Crystal  Symmetry  Theory  Remark  Harmonic mean of the directional hole effective masses [mₑ]
Y2ZnPtO6  No. 12  DFT-PBEsol  -  1.549
BaCaSbH  No. 186  optB88-vdW  doubtful  1.171